Al4SnO7 (Pmn21)
functional: r2SCAN
index of refraction for a-polarized light: 1.761
refractive index n_b (E ∥ b): 1.758
refractive index for light polarized along the c axis: 1.713

As2Te2O9 (Cc)
functional: r2SCAN
RI for light linearly polarised in the direction θ = 15° (from z), φ = 0° (from x): 1.919
refractive index n_b (E ∥ b): 1.975
RI for light linearly polarised in the direction θ = 75° (from z), φ = 180° (from x): 2.076

KLiSi2O5 (P21)
functional: r2SCAN
RI for light linearly polarised in the direction θ = 54° (from z), φ = 0° (from x): 1.540
RI for light linearly polarised in the direction θ = 36° (from z), φ = 180° (from x): 1.550
refractive index n_b (E ∥ b): 1.553
measured: KLiSi2O5 (phase not stated): refractive index 1.536 (at 589 nm, least principal value)

MgGa2Te2Se2 (C2)
functional: r2SCAN and r2SCAN+rVV10
RI for light linearly polarised in the direction θ = 14° (from z), φ = 0° (from x): 2.585
refractive index n_b (E ∥ b): 2.632
RI for light linearly polarised in the direction θ = 76° (from z), φ = 180° (from x): 2.643